β-Si3N4(0001) with 6.0 NH2 and 6.0 NH per nm², reaction N-Si(SiCl3)Cl2* + H → N-Si(SiCl3)Cl* + HCl (ligand's removal by a hydrogen atom; following N-H* + Si2Cl6 → N-Si(SiCl3)Cl2* + HCl; the grafted Si is bonded to one NH of the surface; SiCl3 = trichlorosilyl), 1.50 nm² cell by rev-vdW-DF2//r2SCAN+rVV10 (remark: not checked against measurements) -> activation barrier (from the adsorbed state) 0.34 eV, transition-state energy (relative to the separated reactants) 0.22 eV, reverse barrier (from the adsorbed products) 0.49 eV, overall barrier (largest rise from any state to a later one, desorption included) 0.34 eV
the gas-phase dissociative electron attachment e⁻ + Ti(MeCp)I3 → Ti(MeCp)I2 + I⁻ by r2SCAN-D4//ωB97X-D3(BJ) (remark: not checked against measurements) -> thermochemical threshold energy at 0 K -0.56 eV
reaction AlH(CH<sub>3</sub>)<sub>2</sub>(g) + Si<sub>2</sub>Cl<sub>6</sub>(g) → Al(SiCl<sub>3</sub>)(CH<sub>3</sub>)<sub>2</sub>(g) + SiHCl<sub>3</sub>(g) by PBE0-D3(BJ)//ωB97X-D3(BJ) (remark: not checked against measurements) -> reaction enthalpy at 298 K -17.7 kJ/mol
argutite (GeO<sub>2</sub>), fluorine-arsenic pair (FO–AsGe), charge 0, atom: As with 5 O at 1.85 to 2.12 Å and 1 F at 2.31 Å, part of the defect by PBEsol ΔSCF on r2SCAN geometries (remark: such values missed their lab check) -> core-level As 3d binding-energy shift (relative to As on Ge's site at charge +1) -2.05 eV
Al on Ru's site in amorphous Ru50Ti50, mean over sites by r2SCAN (remark: this method missed its lab check; a learned potential made the glass; sites were chosen for an easy hop of the host's atom) -> activation energy of the vacancy hop relative to Ru's own (barrier difference less binding) -0.06 eV
polar orthorhombic (Pca21) Hf0.5Zr0.5O2 with Ti on 6.25% of the cation sites, (111) film at +3% biaxial strain, one quasi-random Hf15Zr15Ti2O64 cell by r2SCAN+rVV10 (remark: not checked against measurements) -> mean optical permittivity 4.94
amorphous Ga-Zn-O with Ga:Zn = 2:1, O atom (bonded to 2 Ga and 2 Zn; 3.00 Å from the defect) at an O vacancy (charge 0; the missing O was bonded to 2 Ga and 1 Zn; nearest metals Ga at 1.5 Å, Ga at 1.7 Å, Zn at 2.2 Å, Ga at 3.2 Å and Ga at 3.3 Å) by HSE06 on r2SCAN geometries (remark: such values missed their lab check; a learned potential made the glass) -> quadrupole coupling C_Q of ¹⁷O -3.42 MHz
Ta(CO)4 adsorbed on N-terminated ε-TaN(10-11) by rev-vdW-DF2 -> shortest bond from adsorbate Ta to surface N 2.13 Å, shortest bond from adsorbate Ta to surface Ta 2.91 Å, shortest bond from adsorbate C to surface Ta 2.22 Å, shortest bond from adsorbate O to surface Ta 2.11 Å, longest Ta-C bond length within the adsorbate 2.37 Å, longest C-O bond length within the adsorbate 1.32 Å
gaseous PH2I, name: iodophosphine by ωB97M-V//ωB97X-D3(BJ) -> change in the cation's energy on relaxing from the neutral's geometry -0.15 eV, change in the anion's energy on relaxing from the neutral's geometry -1.11 eV
the gas-phase dissociative ionization e⁻ + SiH2(PMe3) → SiH(PMe3) + H⁺ + 2 e⁻ by PBE0-D3(BJ)//ωB97X-D3(BJ) (remark: not checked against measurements) -> thermochemical threshold energy at 0 K 16.73 eV
ZnMe2 adsorbed on bare W(110), coverage 0.88 per nm², intact by r2SCAN+rVV10 (remark: this method missed its lab check; at best metastable, as a reacted form is lower in r2SCAN+rVV10) -> adsorption energy (negative if bound) -1.74 eV
gas-phase dissociative ionization e⁻ + TeCl(SMe) → TeCl + SMe⁺ + 2 e⁻ by CCSD(T)//ωB97X-D3(BJ) (remark: not checked against measurements) -> thermochemical threshold energy at 0 K 11.40 eV